DFT results

* a-SiO₂ terminated by OH at an areal density of 4.1 nm⁻², band of the Si-O stretch of OH bonded to Si (mixed with the bend of OH bonded to Si; motion of the slab's own bonds; the higher in wavenumber of 2 such; one mode per cell) at the reacting site before the step O-H* + Si(nPr)(OMe)3 → O-Si(OMe)3* + C3H8, 1.5 nm² cell: rev-vdW-DF2 (remark: such values missed their lab check in r2SCAN+rVV10; one small patch, and a learned potential made the glass) ω_harm 1039 cm^-1
* (111)-oriented silicon with hydrogen surface termination outside the reaction site, band of the bend of SiH bonded to three Si (4 modes per cell) beside the reacting site before the step SiHCl3(g) → SiHCl2* + Cl* (at two neighbouring top atoms (bare Si and bare Si)), 1.2 nm² cell: rev-vdW-DF2 intensity-weighted mean harmonic frequency 602 cm^-1
* β-Si3N4(0001) with 6.0 NH2 and 6.0 NH per nm², band of the torsion of CH3 bonded to C (mixed with the rock of CH3 bonded to C; skeletal bend at Ru bonded to six C and N; one mode per cell) at the reacting site after the step Ru(dmbd)(CO)3 → Ru(dmbd)(CO)2* + CO (dmbd = 2,3-dimethylbutadiene), 1.5 nm² cell: r²SCAN+rVV10 (remark: such values missed their lab check in r2SCAN+rVV10; the product may have lower forms) ω_harm 326 cm^-1, harmonic wavenumber after deuteration (H → D) 279 cm^-1
* hydroxylated monoclinic HfO2(-111), with 2.3 terminal OH and 2.3 bridging OH per nm², band of the Hf-Cl stretch of Cl bonded to Hf (mixed with the skeletal bend at Hf bonded to two Cl and three O; 2 modes per cell) at the reacting site before the step (O)2HfCl2* + H2O → (O)2HfCl(OH)* + HCl (earlier: HfCl4 binds at O-H and loses Cl as HCl, then the grafted group loses Cl as HCl to another O-H), 1.3 nm² cell: r²SCAN+rVV10 (remark: such values missed their lab check in r2SCAN+rVV10; less sure, as it couples to atoms that were held) intensity-weighted mean harmonic frequency 386 cm^-1, harmonic wavenumber after deuteration (H → D) 386 cm^-1